First-principles data

Q: What does PBEsol+DMFT give for VPd3 (space group P63/mmc, no. 194) ((0001) biaxial strain, ε∥ = +1.5%, ε⊥ = 0)?
A: The largest screened d-shell local moment in the paramagnetic phase is 1.466 μ_B, the max. d-shell μ_inst is 2.345 μ_B and the quasiparticle mass enhancement is 2.299.

Task: estimate the PBEsol+DMFT result for PtPdGe2Si2 (space group R-3m, no. 166).
Answer: largest screened d-shell local moment in the paramagnetic phase 0.011 μ_B, max. d-shell μ_inst 0.797 μ_B and quasiparticle mass enhancement 1.005

Q: What does PBEsol+DMFT give for La2NiS4 (space group Fmmm, no. 69)?
A: The largest screened d-shell local moment in the paramagnetic phase is 0.536 μ_B, the max. d-shell μ_inst is 1.105 μ_B and the quasiparticle mass enhancement is 2.737.

Q: What does PBEsol+DMFT give for CrCoPt2 (space group P4/mmm, no. 123) (under biaxial strain of +4.5% in the (001) plane)?
A: The largest screened d-shell local moment in the paramagnetic phase is 3.403 μ_B and the max. d-shell μ_inst is 3.675 μ_B.

Task: estimate the PBEsol+DMFT result for SrCaFeGeO6 (space group F-43m, no. 216).
Answer: largest screened d-shell local moment in the paramagnetic phase 3.812 μ_B and max. d-shell μ_inst 3.965 μ_B

Task: estimate the PBEsol+DMFT result for HfNb2WC3 (space group R3m).
Answer: largest screened d-shell local moment in the paramagnetic phase 0.100 μ_B, max. d-shell μ_inst 1.685 μ_B and quasiparticle mass enhancement 1.042

Q: What does PBEsol+DMFT give for BaRhBiO6 (space group P-31m, no. 162)?
A: The largest screened d-shell local moment in the paramagnetic phase is 0.165 μ_B, the max. d-shell μ_inst is 1.485 μ_B and the quasiparticle mass enhancement is 1.148.

Q: What does PBEsol+DMFT give for B2 TiIr?
A: The largest screened d-shell local moment in the paramagnetic phase is 0.191 μ_B, the max. d-shell μ_inst is 1.585 μ_B and the quasiparticle mass enhancement is 1.113.

Task: estimate the PBEsol+DMFT result for Ti2SiMoC4 (space group P3m1).
Answer: largest screened d-shell local moment in the paramagnetic phase 0.203 μ_B, max. d-shell μ_inst 1.722 μ_B and quasiparticle mass enhancement 1.167

Q: What does PBEsol+DMFT give for NaNiO2 (space group P2/c, no. 13) (at the lattice parameters of NaMnO2)?
A: The largest screened d-shell local moment in the paramagnetic phase is 1.019 μ_B and the max. d-shell μ_inst is 1.338 μ_B.

Q: What does PBEsol+DMFT give for VCoGe2 (space group P4/nmm, no. 129)?
A: The largest screened d-shell local moment in the paramagnetic phase is 0.433 μ_B, the max. d-shell μ_inst is 1.945 μ_B and the quasiparticle mass enhancement is 1.438.

Task: estimate the PBEsol+DMFT result for RbCrTe2O8 (space group P-3, no. 147).
Answer: largest screened d-shell local moment in the paramagnetic phase 2.897 μ_B and max. d-shell μ_inst 3.048 μ_B